Computed values

Q: What does r2SCAN+SOC give for ScLaZnIn in F-43m?
A: The heat of formation is -0.43 eV per atom.

Task: estimate the r2SCAN+SOC result for In2Al2NSb3 in P-4m2.
Answer: heat of formation -0.02 eV per atom

Q: What does LDA give for CsScCdBr6 in P312?
A: The heat of formation is -1.73 eV per atom.

Q: What does r2SCAN give for BeAg2GeSe4 in I-4?
A: The heat of formation is -0.41 eV per atom.